Calculated properties

a shorted capacitor of polar (Pca21) Hf0.5Zr0.5O2 (001) between Ta-ended TaN(111) electrodes, 8 cation planes thick, ordered alloy, rock-salt TaN strained to fit the film, abrupt single-domain model, polarization counted from cubic fluorite, with 1/2 O added for each outermost cation at its top interface, polarized away from the top interface, at the interface that the polarization points away from by r2SCAN+rVV10 (remark: not checked against measurements; an electrode reconstructed) → interfacial O–Ta contact density (O in the film, Ta in the electrode) 34.1 per nm², closest O(film)···Ta(electrode) contact 2.11 Å, average O–Ta contact length (O in the film, Ta in the electrode) 2.19 Å, interfacial Zr–Ta contact density (Zr in the film, Ta in the electrode) 12.6 per nm², closest Zr(film)···Ta(electrode) contact 3.07 Å, average Zr–Ta contact length (Zr in the film, Ta in the electrode) 3.55 Å